Simulation summary

## SrCu2O3 in Cmmm
MS-PBEl results
density of states within about 0.4 eV of the Fermi energy: 0.304 states/eV per atom

## rhombohedral In1 N1 Sc2 in R-3m, rhombohedral, neutral missing Sc atom, 28-atom simulation cell
PBEsol results
density of states within about 0.4 eV of the Fermi energy: 0.561 states/eV per atom

## tetragonal Ga2 In1 Zr2 in P4/mbm, tetragonal, Si-on-Ga substitution, 25% Si doping
SOGGA11 results
density of states within about 0.4 eV of the Fermi energy: 0.629 states/eV per atom

## tetragonal Al1 Mn2 Zn1 in P4/mmm, tetragonal
PBEsol results
density of states within about 0.4 eV of the Fermi energy: 0.631 states/eV per atom
spin polarization near EF: -28.13 %
largest atomic spin magnetic moment: 2.571 Bohr magnetons
mixing energy relative to MnAl and MnZn in the P4/mmm structure: -2.589 meV/atom

## ZrIr3B4 in P63/m, C substituting for B (6-fold site), 1 in 16
r²SCAN results
density of states within about 0.4 eV of the Fermi energy: 0.258 states/eV per atom

## anti-ReO3-type sodium nitride, neutral missing N atom, 32-atom simulation cell
PBEsol results
density of states within about 0.4 eV of the Fermi energy: 0.248 states/eV per atom

## tetragonal B2 Mo3 in P4/mbm, tetragonal
TASK results
density of states within about 0.4 eV of the Fermi energy: 0.463 states/eV per atom

## monoclinic Al1 Ca6 Zn1 in C2/m, monoclinic, neutral missing Ca atom (12-fold site), 32-atom simulation cell
HSE06 results
density of states within about 0.4 eV of the Fermi energy: 0.659 states/eV per atom

## tetragonal Pt4 Sr3 Zn4 in I-42m, tetragonal, neutral interstitial C atom, 33-atom simulation cell
HSE06 results
density of states within about 0.4 eV of the Fermi energy: 0.312 states/eV per atom

## VIr2Zn in P4/mmm, Cu substituting for Zn, 1 in 8
HSE12 results
density of states within about 0.4 eV of the Fermi energy: 0.394 states/eV per atom

## TiCoAl in I4mm, neutral Co vacancy, 27-atom cell
HSE12s results
density of states within about 0.4 eV of the Fermi energy: 0.561 states/eV per atom

## monoclinic Al2 In2 N3 P1 in Pm, monoclinic
PBEsol results
density of states within about 0.4 eV of the Fermi energy: 0.063 states/eV per atom